DFT results

## tetragonal Co2PtNi2Al5 (110) (P4/mmm, tetragonal), film 8.0 angstroms in thickness
r2SCAN+rVV10 results
work function φ: 4.99 eV

## Nb3Ru4Cu (I4/mmm), (100) surface, 8.8 Å film
r2SCAN meta-GGA results
⟨dNN⟩: 2.565 Å
slab thickness d between the centres of the outermost atoms: 6.814 Å
closest atom–atom distance: 2.476 Å

## tetragonal NiHfAs2 (100) (P4/nmm, tetragonal), film 9.5 angstroms in thickness
GGA-PBEsol results
specific surface energy: 1.45 J m-2

## trigonal SrAlSi2 (P-3m1, trigonal), neutral Al vacancy, 32-atom host supercell
HSE06 hybrid DFT results
DOS within ~0.4 eV of EF: 0.224 states/eV per atom

## hexagonal WC (P-6m2), Nb substituting for W, 1 in 18
HSEsol results
DOS within ~0.4 eV of EF: 0.146 states/eV per atom

## monoclinic Mo4S5Se2Te (Pm, monoclinic), 2D slab, 3 monolayers
r2SCAN+D3(BJ) results
cleavage energy: 0.49 J m-2

## cubic TiRhCuAl (F-43m, cubic), neutral Cu vacancy, 32-atom cell, chemical potentials of the pure elements
r2SCAN meta-GGA results
defect formation energy: 0.64 eV

## tetragonal SrIn6Ga2 (P4/mmm, tetragonal), Tl substitutional on Ga, 1-in-8 replacement
r2SCAN meta-GGA results
a-axis lattice constant: 4.569 Å
length of lattice vector c: 11.20 Å
average distance from the dopant site to its nearest neighbor: 2.739 Å
lattice volume change on a per-atom basis: 1.638 %